DFT results

monoclinic K2Cu(SeO4)2·6H2O [P2_1/c, no. 14]; r2SCAN; band gap pressure coefficient -109 meV/GPa; theoretical V(dE_g/dV) 2.69 eV; theoretical volume deformation potential of the minimum direct band gap 2.74 eV; bulk modulus B 24.7 GPa